We ran r2SCAN+rVV10 on BaSrMgAs2 in Cmc21 and found that its RMS atomic displacement (Mg, a axis, 298 K) is 0.094 Å, its RMS atomic displacement (Mg, b axis, 298 K) is 0.103 Å, its square root of the c-axis mean-square displacement (MSD) of Mg at 298 K is 0.117 Å, its RMS atomic displacement (As, a axis, 298 K) is 0.088 Å, its RMS atomic displacement (As, b axis, 298 K) is 0.098 Å and its square root of the c-axis mean-square displacement (MSD) of As at 298 K is 0.109 Å.